First-principles data

According to ωB97M-V/SMD//B3LYP-D4, the first transition state in the aqueous cleavage of the B-O bond of B(OH)2-OSi(OH)3 (a cluster model of borosilicate glass) by OH⁻ (2 further explicit waters, etchant at 1 mol/L, associative path; at this point: B-O forms) has a B-O Wiberg bond order (bond to the leaving group) of 0.87, an intrinsic atomic orbital charge on the central B of 0.90 e, an intrinsic atomic orbital charge on the leaving O of -0.91 e and a B-O Wiberg bond order (forming bond) of 0.35.